Calculated properties

Q: What does LAK give for orthorhombic NiB [Cmcm] (remark: not checked against measurements)?
A: The ρ₀λ product along a (constant mean free path approximation) is 14.3 ×10⁻¹⁶ Ω m², the resistivity–mean free path product for transport along b, constant-λ approximation is 11.1 ×10⁻¹⁶ Ω m², the ρ₀λ product along c (constant mean free path approximation) is 8.78 ×10⁻¹⁶ Ω m² and the ρλ averaged over directions at constant λ is 10.9 ×10⁻¹⁶ Ω m².

Q: What does r2SCAN with spin–orbit coupling give for L21 Ni<sub>2</sub>ZrIn (r2SCAN-optimized geometry)?
A: The ρ₀λ product (constant mean free path approximation) is 10.7 ×10⁻¹⁶ Ω m².

Task: estimate the LAK result for tetragonal BaZn<sub>2</sub>Sn<sub>2</sub> [P4/nmm] (r2SCAN-optimized geometry).
Answer: ρ₀λ product along a (constant mean free path approximation) 17.9 ×10⁻¹⁶ Ω m², ρ₀λ product along c (constant mean free path approximation) 104 ×10⁻¹⁶ Ω m² and resistivity times electron mean free path (same λ for all states, from the directional mean of the conductivity) 24.7 ×10⁻¹⁶ Ω m²

Task: estimate the HSE06 hybrid DFT result for LuAgSn [P63mc] (r2SCAN structure).
Answer: ρ₀λ product along a (constant mean free path approximation) 52.6 ×10⁻¹⁶ Ω m², ρ₀λ product along c (constant mean free path approximation) 121 ×10⁻¹⁶ Ω m² and resistivity times electron mean free path (same λ for all states, from the directional mean of the conductivity) 64.9 ×10⁻¹⁶ Ω m²

Q: What does LAK give for hexagonal SnTa<sub>3</sub>S<sub>6</sub> [P6<sub>3</sub>/mcm] (r2SCAN-optimized geometry)?
A: The ρ₀λ product along a (constant mean free path approximation) is 26.1 ×10⁻¹⁶ Ω m², the ρ₀λ product along c (constant mean free path approximation) is 465 ×10⁻¹⁶ Ω m² and the resistivity times electron mean free path (same λ for all states, from the directional mean of the conductivity) is 38.1 ×10⁻¹⁶ Ω m².

Task: estimate the DFT (PBEsol) result for D019 MoRh<sub>3</sub> [P6<sub>3</sub>/mmc] (r2SCAN-optimized geometry).
Answer: ρ₀λ product along a (constant mean free path approximation) 9.70 ×10⁻¹⁶ Ω m², ρ₀λ product along c (constant mean free path approximation) 7.85 ×10⁻¹⁶ Ω m² and resistivity times electron mean free path (same λ for all states, from the directional mean of the conductivity) 8.99 ×10⁻¹⁶ Ω m²

Task: estimate the HSE06 hybrid DFT result for Rb2Hg7 [P-3m1] (r2SCAN structure).
Answer: ρ₀λ product along a (constant mean free path approximation) 26.5 ×10⁻¹⁶ Ω m², ρ₀λ product along c (constant mean free path approximation) 26.3 ×10⁻¹⁶ Ω m² and resistivity times electron mean free path (same λ for all states, from the directional mean of the conductivity) 26.5 ×10⁻¹⁶ Ω m²

Task: estimate the DFT (PBEsol) result for monoclinic TaNi<sub>3</sub> [P2<sub>1</sub>/m] (structure optimized with r2SCAN, axes chosen so that c > b > a).
Answer: resistivity times electron mean free path (same λ for all states, from the directional mean of the conductivity) 19.7 ×10⁻¹⁶ Ω m²